Computed values

| crystal | space group | system | theory | remark | result |
|---|---|---|---|---|---|
| orthorhombic Hf2TaC3 | No. 62 | F in an interstitial position (F_{i}) | r²SCAN | with one C atom pushed out of its site, with the framework broken | interstitial fluorine binding energy -0.64 eV |
| tetragonal Ga2SiSe | No. 122 | - | r2SCAN, averaged at 300 K, over all directions | - | ⟨mh*⟩ 0.48 m_0 |
| full-Heusler Ni2ZrIn | - | (110) slab | r²SCAN | on (110), next to Ni and Zr | r2SCAN dissociative adsorption energy of NH3 (adjacent fragments) -2.08 eV |
| cubic SmTh3N4 | No. 221 | neutral N vacancy (VN), at the N-rich extreme | r²SCAN | - | formation enthalpy 4.27 eV |